First-principles data

DD-r²SCAN + one-dimensional multiphonon theory with HSE06 coupling predicts that vanadium (V, which isn't a vacancy) on B's site in BN [F-43m] (net spin 1 μB at charge +1 and 2 μB at charge 0) (remark: other routes probably dominate; depends on where the coupling is taken; such values missed their lab check badly, and real capture can be far faster) has a direct multiphonon capture cross-section at 300 K (hole capture at charge 0) of 2.1e-24 cm².
r²SCAN on HSE06 geometries predicts that the La–Si complex (La(Al)–Si(Al)) in α-alumina (charge 0, spin 1/2, about C1 symmetry, nucleus: O with 1 Si at 1.71 Å, 2 Al at 1.83 to 1.93 Å and 1 La at 2.55 Å, 1.71 Å from the atom with the most spin) (remark: this charge is never the stable one; in a test radical the isotropic part was over 25% off the all-electron value) has an isotropic ¹⁷O hyperfine coupling a of -120 MHz and an axial ¹⁷O hyperfine coupling b (A∥ = a + 2b) of -12.2 MHz.
r²SCAN-D4/SMD//B3LYP-D4 predicts that the aqueous oxidation of the Si-Si bond of Si(OH)-Si at a corner of a ten-atom cage cut from silicon and capped with H, as on a (111) face (a cluster model of silicon) by H2O2 with F⁻ (3 further explicit waters, etchant at 1 mol/L, its parts already together, multistep oxidation) (remark: this method missed its lab check) has a Gibbs energy of the reactant complex relative to the separated reactants (25 °C) of 5.0 kJ/mol, a Gibbs energy of the intermediate relative to the separated reactants (adduct, 25 °C) of 45.8 kJ/mol, a Gibbs energy of the second transition state relative to the separated reactants (Si-O forms, Si-Si breaks, O-O breaks and H transfer, 25 °C) of 37.0 kJ/mol and a Gibbs energy of the product complex relative to the separated reactants (25 °C) of -481.3 kJ/mol.
BEEF-vdW on rev-vdW-DF2 geometries gives an ordered monolayer of the thiol C6H6S (R-SH → RS* + H*, R = phenyl, H* on a surface anion) on bare wurtzite ZnO(10-10) (molecules packed at 2.98 per nm², 1 to a cell) (remark: this kind of calculation missed its lab check; such changes were mostly too negative) a change in work function on coating (the step in the vacuum level, with no band bending) of -0.59 eV.
r²SCAN molecular dynamics predicts that one impact of a neutral 25 eV Ar atom on monolayer WS2 (launched straight down at a 0 K slab, toward a spot 0.1 Å from the middle of the widest space between top atoms, on a line 1.73 Å from one top S and 1.87 Å from a second, depths counted down from the highest host atom, negative values lying above it) (remark: one trajectory, not a mean) has a depth of the projectile (at 1.2 fs) of -3.27 Å, a depth of the projectile (at 7.1 fs) of -2.62 Å, a depth of the projectile (at 13.1 fs) of -1.97 Å, a depth of the projectile (at 19.3 fs) of -1.33 Å, a depth of the projectile (at 26.5 fs) of -0.69 Å and a depth of the projectile (at 39.7 fs) of 0.04 Å.
HSE06 predicts that the C–F complex (C(Si)–F(C)) in 4H-silicon carbide [P63mc] (4H polytype, charge +2, spin 1/2, on the hexagonal site of Si and the quasi-cubic site of C, about Cs symmetry, nucleus: C with 4 Si at 1.88 to 1.89 Å, 4.42 Å from the atom with the most spin, mean of 2 alike) has an isotropic ¹³C hyperfine coupling a of 22.0 MHz, an axial ¹³C hyperfine coupling b (A∥ = a + 2b) of 1.49 MHz, a net spin on the atom (in its Voronoi cell) of 0.017 electrons, a net s spin on the atom (in its PAW sphere) of 0.004 electrons and a net p spin on the atom (in its PAW sphere) of 0.007 electrons.
HISS predicts that an O vacancy near the interface of SiO2 on the polar faces of Al0.25Ga0.75N (amorphous SiO2 on Al0.25Ga0.75N(0001) (metal polarity), interface 1, 2.6 Å into the SiO2, Si coordination 2) (remark: one site in one model; shallow levels aren't counted) has a stable charge with the Fermi level at the VBM of Al0.25Ga0.75N of 2 e and a stable charge with the Fermi level at the CBM of Al0.25Ga0.75N of 0.00 e.
LAK on r²SCAN geometries predicts that an In atom (bonded to 6 O at 2.15 to 2.28 Å) in amorphous In-Zn oxide (In:Zn = 5:1) (defect-free, quenched sample 4) (remark: such values missed their lab check, which had only other elements; a learned potential made the glass) has a quadrupole coupling C_Q of ¹¹⁵In of -70 MHz.
PBEsol ΔSCF on r²SCAN+rVV10 geometries gives a Hf atom (in a molecule with no bond to the surface; bonded to 3 N and 5 C) of intact adsorbed HfCp(NMe2)3 on (101) surface of α-cristobalite SiO2 bearing 2.4 trimethylsiloxy and 2.4 OH groups per square nanometer (adsorbed at a surface density of 0.61 × 10¹⁴ per cm²) (remark: not checked against measurements; one of several forms of this termination; less sure for a transition metal in a compound) a core-level Hf 4f7/2 binding-energy shift (relative to Hf bonded to 3 N and 5 C in gaseous HfCp(NMe2)3) of -0.74 eV.
rev-vdW-DF2 predicts that Co(CH3N(CH2)CH2CH2N(CH3)CH3) adsorbed on Al/Co-terminated CoAl(110) precovered with 4.4 AlCl per nm² (A = 0.91 nm²) (remark: this method missed its lab check on clean surfaces) has a formation energy (against Co(s), CH4(g), NH3(g) and H2(g)) of 5.18 eV and a change in adsorption energy from the clean surface (positive if weaker) of -0.04 eV.
r²SCAN+rVV10//rev-vdW-DF2 gives the reaction Ni(CH2CHCH2)* → Ni* + CH2CHCH2* on Al-terminated NiAl(100) (remark: this method puts whole depositions too far uphill) a reaction energy (each species adsorbed separately) of 0.27 eV.
rev-vdW-DF2 gives the reaction Ru(CH2CHCHCH2)(PhEt)* → Ru(PhEt)* + CH2CHCHCH2* on Ru(0001) precovered with 7.5 O per nm² (1.59 nm² cell, PhEt: ethylbenzene) (remark: this method missed its lab check on clean surfaces' barriers; an adsorbate's ring lies on the surface, and has nearly left its metal; an adsorbed state may be short-lived; the barrier may be far too high, as the path may not begin at the reactant's lowest pose; DFT didn't follow the whole path; the saddle is mainly another motion than the bond's breaking) an activation barrier from the adsorbed reactant of 2.35 eV.
r²SCAN+rVV10 predicts that anatase TiO2:In,Cl (1 In replacing Ti, 1 Cl replacing O, 16-formula-unit cell) (most favorable arrangement found, cell and ions relaxed, space group Pm, axes referred to ideal anatase, a ≤ b) (remark: not checked against measurements) has a lattice constant a of 3.767 Å, a lattice constant b of 3.863 Å, a lattice constant c of 9.639 Å, a volume per formula unit of 35.06 Å³ and a largest deviation of a cell angle from 90° of 0.1 degrees.
RPBE on rescaled rev-vdW-DF2 geometries gives subsurface interstitial N under the Al/Ir-terminated IrAl(110) surface (the most weakly bound atom of an adsorbed layer of 5.9 N atoms/nm² (3 per cell), with the others left on the surface, most stable site up to 2.15 Å deep) (remark: the same calculation in rev-vdW-DF2 missed its lab check on pure metals; the layer reconstructs the surface, and other reconstructions may be lower; reference state: metastable, as a structure with two adatoms bonded lies lower) an energy relative to N on the surface of 1.11 eV.
LAK on r²SCAN geometries gives an O atom (bonded to 4 In at 2.18 to 2.23 Å) in a-InZnO (In:Zn = 2:1) (pristine, quenched model 3) (remark: such values missed their lab check; a learned potential made the glass) a quadrupole coupling C_Q of ¹⁷O of -1.56 MHz.
G0W0@ωB97X-D3(BJ)//ωB97X-D3(BJ) gives gaseous Mo(CO)2(PMe3) (name: dicarbonyl(trimethylphosphine)molybdenum) (remark: not checked against measurements) a binding energy of occupied level 13 (counted from the highest, with levels of like energy grouped) of 16.9 eV, a binding energy of occupied level 14 (counted from the highest, with levels of like energy grouped) of 18.0 eV, a binding energy of occupied level 15 (counted from the highest, with levels of like energy grouped) of 22.5 eV, a binding energy of occupied level 16 (counted from the highest, with levels of like energy grouped) of 24.4 eV and a binding energy of occupied level 17 (counted from the highest, with levels of like energy grouped) of 32.1 eV.
r²SCAN on r²SCAN+rVV10 geometries gives an F atom (in F5W; bonded to W; F-W 1.88 Å) of the adsorbed product of the step WF6 → WF5* + F* on bare InP(110) surface (adsorbed at a surface density of 0.68 × 10¹⁴ per cm²) (remark: the product may have lower forms; less sure, as electrons probably drifted into a level that the hole pulls down) a Bader charge of F (with the core hole, counting its charge) of 0.04 e and an adsorbate's gain of Bader electrons with the core hole (which overstates the charge transfer) of 0.64.
r²SCAN predicts that chlorine-doped Ga2O3 in the α (R-3c) phase (Cl on 4.17% of O sites, 2.6×10²¹ Cl atoms per cm³) (periodically doped with neutral impurities, r2SCAN cell parameters from before doping, excluding SOC) (remark: the same calculation in HSE06 missed its lab check) has a Fermi level above the valence band edge of 5.326 eV, an optical effective mass of the electrons of 0.556 m_e and a unscreened plasma energy of 2.54 eV.
r²SCAN+rVV10 predicts that a Bi-for-Al substitution in indium aluminum arsenide In3AlAs4 [P-43m] (atomically ordered alloy) has a unpaired electrons (charge +2) of 0.0, a unpaired electrons (charge +1) of 1, a unpaired electrons (charge 0) of 0.0 and a local moment on the Bi atom (charge +1, in its PAW sphere) of -0.01 μB.
r²SCAN with a full core hole predicts that an O atom (neighbours Zn at 1.94 Å (which has 4 O), Zn at 1.97 Å (5 O), In at 2.04 Å (6 O)) in amorphous In-Ga-Zn oxide (In:Ga:Zn = 2:2:1) (defect-free, quenched sample 8, 1 eV broadening, energy scale calibrated to ZnO's measured peak) (remark: not checked against measurements; a learned potential made the glass) has a peak cross-section of the O K-edge absorption (1st of 6 peaks) of 0.82 Mb, a peak cross-section of the O K-edge absorption (2nd of 6 peaks) of 0.76 Mb, a peak cross-section of the O K-edge absorption (3rd of 6 peaks) of 0.63 Mb, a peak cross-section of the O K-edge absorption (4th of 6 peaks) of 0.64 Mb, a peak cross-section of the O K-edge absorption (5th of 6 peaks) of 0.49 Mb and a peak cross-section of the O K-edge absorption (6th of 6 peaks) of 0.43 Mb.
LC-ωPBE-D3(BJ)/SMD//B3LYP-D4 predicts that the aqueous cleavage of the Ge-Ge bond of GeH-Ge at a corner of a ten-atom cage cut from germanium and capped with H, as on a (111) face (a cluster model of germanium) by HF (extra explicit H2O: 3, etchant: 1 mol/L, mechanism: dissociative) (remark: this method missed its lab check) has a Gibbs energy of the reactant complex relative to the separated reactants (25 °C) of 22.9 kJ/mol, a Gibbs energy of the first transition state relative to the separated reactants (Ge-Ge breaks and H transfer, 25 °C) of 178.1 kJ/mol, a Gibbs energy of the intermediate relative to the separated reactants (with the bond broken and nothing in its place, 25 °C) of 157.0 kJ/mol, a Gibbs energy of the second transition state relative to the separated reactants (Ge-F forms, 25 °C) of 178.7 kJ/mol and a Gibbs energy of the product complex relative to the separated reactants (25 °C) of 48.6 kJ/mol.
HSE06 on r²SCAN geometries predicts that a Ga atom (bonded to 5 O; 2.40 Å from the defect) at an O vacancy holding two H (charge +2; as one H on metal and a hydroxyl; the missing O was bonded to 3 Ga; nearest metals Ga at 1.9 Å, Ga at 1.9 Å, Ga at 3.1 Å, Ga at 3.8 Å and Ga at 3.9 Å) in amorphous In-Ga oxide (In:Ga = 1:5) (remark: such values missed their lab check; a learned potential made the glass) has a quadrupole coupling C_Q of ⁷¹Ga of -20.6 MHz.
HSE06 gives Mg-Sn co-doped wurtzite GaN with 16.7% Mg and 16.7% Sn on the cation sites (fully relaxed, single Ga32Mg8Sn8N48 SQS) (remark: this method missed its lab check) a calculated band gap (counting any defect levels) of 2.0 eV.
PBE0-D3(BJ)/SMD//B3LYP-D4 predicts that water attack on B(OH)2–OSi(OH)3 with B–O bond rupture in the aqueous phase (molecular model of borosilicate glass) (associative reaction in pure water with 2 more waters included explicitly, alternative to the lowest route found) (remark: this method missed its lab check) has a Gibbs energy barrier at 25 °C (largest rise from the reactants or any minimum reached first) of 66.8 kJ/mol.